According to DFT-HSE06, a (11-20) slab of SrMnTeO6 (space group P312, No. 149) (d_slab = 7.6 Å) has a calculated bandgap energy of 3.01 eV.
At the SOGGA level, Ag7Cu3 (space group P4/mmm, No. 123) shows a calculated bandgap energy of 0.00 eV.
According to HISS, a two-dimensional structure of Cu2SnCl6 (space group R3, No. 146) (2-layer stack) has a calculated bandgap energy of 3.05 eV.
At the DFT-r2SCAN level, Ta4V4GaGe3 (space group P2/m) shows a calculated bandgap energy of 0.00 eV.
According to DFT-HSE06, a (001) slab of Zr2MoGe6 (space group C222, No. 21) (d_slab = 6.9 Å) has a calculated bandgap energy of 0.00 eV.
At the DFT-r2SCAN level, a thin (11-20)-oriented layer of RhCo3Pt (approximately 8 Å thick, with Cu on the outermost Rh sites) shows a calculated bandgap energy of 0.00 eV.
According to DFT-r2SCAN, the (100) surface of Zr2Si (space group I4/mmm) (7.7 Å film) has a calculated bandgap energy of 0.00 eV. In experiments on bulk Zr2Si (tetragonal, I4/mcm), the band gap is 0 eV (metallic, no gap).
At the DFT-HSE06 level, a (100) slab of U2Ru2Sn (space group P4/mbm, No. 127) (d_slab = 3.7 Å) shows a calculated bandgap energy of 0.00 eV.
At the DFT-HSE06 level, a (311) slab of MgPt3 (space group Pm-3m, No. 221) (d_slab = 10.6 Å) shows a calculated bandgap energy of 0.00 eV.
According to OFR2, BaMgAuSiGe (space group C2221) has a calculated bandgap energy of 0.00 eV.
At the BLYP level, the (11-20) surface of Pt2Zn4AlSi (space group P-6m2) (4.2 Å film) shows a calculated bandgap energy of 0.00 eV.
According to HSE12s, MgZrIrIn (space group F-43m, No. 216) has a calculated bandgap energy of 0.99 eV.